Simulation summary

| Formula | Case | Functional | Remark | Magnesium 2p3/2 ionisation energy referred to the adsorbate-free surface's vacuum level after calibration against a single measured line [eV] |
|---|---|---|---|---|
| bare MgO(100) surface | surface Mg atom (bonded to 4 O, and to 2 F of the adsorbate; 0.2 Å above the adsorbate-free surface's top heavy atom) beside reacted F2 (split into 2 × F (on Mg)), surface coverage 0.71 nm⁻² | PBEsol ΔSCF on r2SCAN+rVV10 geometries | its lab check passed, but had no case like this; its calibration, in a metal, may not carry over; other products may be lower | 53.98 |